formula  space group  system  method  result
PuOs₂  Fd3̄m  -  PBEsol  c44 46.03 GPa; highest spin moment of any atom 4.537 Bohr magnetons; Poisson's ratio νH in the Hill approximation 0.426; isotropic aggregate VP 3.797 km s⁻¹; polycrystalline shear wave velocity 1.361 km s⁻¹; Debye temperature from elastic constants 177.7 K
MgAg2SnSe4  I-42m  -  SCAN  hole effective mass mh* harmonically averaged over directions 0.191 mₑ
LaScOS2  P4/nmm  on the lattice of LaScOSe2  PBEsol  calculated Eg^dir 0.419 eV
NbMo₆  R3̄m  +2.4% biaxial strain in the (0001) plane  HLE17  D(E) averaged from about 0.2 eV below to about 0.2 eV above EF 0.617 states/eV per atom